First-principles data

| formula | case | method | remark | number of free holes per dopant |
|---|---|---|---|---|
| Zn-doped InAlP2 (P-4m2, 6.25% of In sites substituted, 6.8×10²⁰ cm⁻³) | ordered alloy, periodic dopants in charge state q = 0, undoped lattice parameters from r2SCAN, w/o SOC | r²SCAN | not checked against measurements | 1 |
| InAlP2:Zn (P-4m2, 12.5% of In sites, [Zn] = 1.4×10²¹ cm⁻³) | ordered alloy, periodic dopants in charge state q = 0, undoped lattice parameters from r2SCAN, w/o SOC | r²SCAN | not checked against measurements | 1 |
| SiGe (F-43m) with Be on 1.56% of the Ge sites (3.7×10²⁰ cm⁻³) | ordered alloy, periodic array of neutral dopants, at the undoped r2SCAN lattice, no spin-orbit coupling | r²SCAN | not checked against measurements | 2 |
| Te-site-doped ZnTe (F-43m) with 5.6×10²⁰ N atoms per cm³ (3.12% of that sublattice) | periodically arranged neutral impurities, cell dimensions from r2SCAN+rVV10 for the undoped crystal, no spin-orbit interaction | LAK on r2SCAN geometries | not checked against measurements | 1 |